Computed values

When IrCr2SbO8 in Cmmm (+0.75% uniaxial strain along [001]) is calculated with DFT-PBEsol, the total magnetic moment per atom is 0.3 μB/atom. We ran DFT-r2SCAN on Fe5PtPdNi in Amm2 (under biaxial strain of +0.5% in the (001) plane) and found that its total magnetic moment per atom is 2.0 μB/atom. We ran rSCAN on AcFeO6Br in P312 (constrained to the AcFeO6I lattice) (remark: doubtful) and found that its total magnetic moment per atom is 0.3 μB/atom. When CoCu6 in C2/m is calculated with vdW-DF, the total magnetic moment per atom is 0.2 μB/atom. When Nb2Fe3 in I4/mmm is calculated with DFT-PBEsol, the total magnetic moment per atom is 0.9 μB/atom. We ran revTPSS on LaFe2AlO6 in P4/mmm and found that its total magnetic moment per atom is 0.6 μB/atom. When SrFeSb2O6 in R3 (on the lattice of CaFeSb2O6) is calculated with DFT-HSE06, the total magnetic moment per atom is 0.4 μB/atom. When Co4PtPd3 in R3m is calculated with DFT-r2SCAN, the total magnetic moment per atom is 1.1 μB/atom. When IrCoAl2 in P4/mmm ((001) biaxial strain, ε∥ = +3%, ε⊥ = 0) is calculated with WC, the total magnetic moment per atom is 0.1 μB/atom. When Am2O2BrCl in P4mm (+1% biaxial strain in the (100) plane) is calculated with DFT-PBEsol, the total magnetic moment per atom is 2.0 μB/atom. When Co6BGa2 in P-62m (in the ferromagnetic phase) is calculated with MS-B86bl, the total magnetic moment per atom is 0.9 μB/atom. We ran GAM on Ni7Au2 in P-31m and found that its total magnetic moment per atom is 0.5 μB/atom.